Calculated properties

Fe3TiO6 (P1); r²SCAN+U; largest atomic moment 3.88 μB; magnetisation 0.45 T; lead of parallel spins over the best other order -120 meV per magnetic atom
Rb2LiAlF6 (Fm-3m); HSE06 hybrid DFT; computed least direct gap 9.95 eV
Ca2Bi2TeCl5 (P-3m1); HSE06 hybrid DFT; computed band gap 0.54 eV
Pb3WO6 (R3); HSE06 hybrid DFT; computed band gap 3.05 eV